Simulation summary

[HSE06] ZrCoNi2Al4 (P4/mmm), on the lattice of TiCoNi2Al4: density of states within about 0.2 eV of the Fermi level = 0.204 states/eV per atom